First-principles data

r²SCAN predicts that hexagonal MnPtGa (space group P63/mmc) has a ρλ figure of merit along the worst transport axis of 11.2 ×10⁻¹⁶ Ω m² and a charge-current spin polarization P$_{j}$ of 30 %.
r²SCAN gives Gd$_{3}$Ni$_{2}$ (space group C2/m) a ρλ figure of merit along the worst transport axis of 29.7 ×10⁻¹⁶ Ω m² and a charge-current spin polarization P$_{j}$ of 2 %.
r²SCAN+rVV10 gives Ca$_{3}$Sb$_{3}$Sr$_{2}$ (space group P6$_{3}$/mcm) a ρλ figure of merit along the worst transport axis of 452 ×10⁻¹⁶ Ω m² and a charge-current spin polarization P$_{j}$ of 14 %.
r²SCAN gives SmNi2As2 (space group P4/nmm) a ρλ figure of merit along the worst transport axis of 30.6 ×10⁻¹⁶ Ω m².
r²SCAN predicts that HfInNZr$_{2}$ (space group P4/mmm) has a ρλ figure of merit along the worst transport axis of 37.5 ×10⁻¹⁶ Ω m².
r²SCAN gives AgIrLa$_{3}$ (space group Pnma) a ρλ figure of merit along the worst transport axis of 40.5 ×10⁻¹⁶ Ω m².
r²SCAN predicts that Au$_{2}$GaMgSr (space group I$\bar{4}$m2) has a ρλ figure of merit along the worst transport axis of 20.4 ×10⁻¹⁶ Ω m².
r²SCAN gives Ba$_{5}$Ca$_{4}$ (space group I4/mmm) a ρλ figure of merit along the worst transport axis of 75.4 ×10⁻¹⁶ Ω m² and a charge-current spin polarization P$_{j}$ of 2 %.